Computed values

According to r2SCAN, TiIr5Ga4 (P4/mmm, No. 123) has a N(EF) including spin-orbit coupling of 0.50 per eV per atom. At the HSE06 level, TiVO4 (P2_1/c, No. 14) shows a magnitude of the largest V magnetic moment within atomic spheres of 0.77 μ_B. At the r²SCAN+rVV10 level, Tl2InSnBr5 (Cmc2_1, No. 36) shows a convex hull distance ΔE_hull of 90 meV atom⁻¹, a crystal binding energy relative to isolated atoms of 2.83 eV per atom, a ρ of 5.44 g/cm³ and a heat of formation with spin-orbit effects included of -0.756 eV per atom. According to r²SCAN+U+rVV10, In2CrF4 (P2/m, No. 10) has a maximum sphere-projected spin moment of 3.16 μ_B.